[HSE06 ΔSCF on r²SCAN+rVV10 geometries] clean (-111) face of HfO2 in the monoclinic phase, surface O atom (bonded to 2 Hf, and to Al of the adsorbate; level with the adsorbate-free surface's top heavy atom) beside intact adsorbed AlMe2(OiPr), adsorption density 0.76 nm⁻² (remark: its lab check passed, but had no case like this): BE(O 1s) relative to E_vac of the surface prior to adsorption (single-line experimental calibration) = 535.32 eV, O 1s BE shift from the substrate signal = -0.16 eV
[PBEsol ΔSCF on r²SCAN+rVV10 geometries] α-cristobalite SiO2(101) surface with 4.9 single silanol groups per nm², surface O atom (bonded to Si, and to Sb of the adsorbate; 0.3 Å below the adsorbate-free surface's top heavy atom) beside the adsorbed product of the step O-Sb(OEt)2* + H → O-Sb(OEt)* + EtOH (earlier: Sb(OEt)3 binds at O-H and loses OEt as EtOH), adsorption density 0.61 nm⁻² (remark: its lab check passed, but had no case like this; the product may have lower forms; less sure, as electrons probably drifted into a level that the hole pulls down): BE(O 1s) relative to E_vac of the surface prior to adsorption (single-line experimental calibration) = 537.03 eV, O 1s BE shift from the substrate signal = -0.91 eV
[HSE06 ΔSCF on r²SCAN+rVV10 geometries] hydroxyl-covered wurtzite-type ZnO(0001) bearing 5.6 bridge-bonded OH groups per square nanometer, surface O atom (bonded to 2 Zn, and to Sn of the adsorbate; 0.2 Å above the adsorbate-free surface's top heavy atom) beside the adsorbed product of the step O-Sn(OMe)3* + H2O → O-Sn(OH)(OMe)2* + MeOH (earlier: Sn(OMe)4 monomer binds at O-H and loses OMe as MeOH), adsorption density 0.92 nm⁻² (remark: its lab check passed, but had no case like this; the slab has an unscreened polarization field; the slab's own field lowers the top's lines by roughly 0.2 eV against the substrate's; the product may have lower forms): BE(O 1s) relative to E_vac of the surface prior to adsorption (single-line experimental calibration) = 532.72 eV, O 1s BE shift from the substrate signal = -0.39 eV
[PBEsol ΔSCF on r²SCAN+rVV10 geometries] hydroxylated (0001) surface of α-Al2O3 with a bridging OH density of 15.3 nm⁻², surface O atom (bonded to H and 2 Al, and to V of the adsorbate; donating 2 H bonds to O; level with the adsorbate-free surface's top heavy atom; one of 2 alike) beside the adsorbed product of the step O-H* + VOCl3 → O-VOCl2* + HCl, adsorption density 0.73 nm⁻² (remark: its lab check passed, but had no case like this; the product may have lower forms): BE(O 1s) relative to E_vac of the surface prior to adsorption (single-line experimental calibration) = 535.68 eV, O 1s BE shift from the substrate signal = 1.34 eV